DFT results

With optB88-vdW, we obtain for a neutral Ni vacancy in SrPtNiGa2 (space group P4/nmm) (30-atom cell) a DOS within ~0.4 eV of E_F of 0.511 states/eV per atom.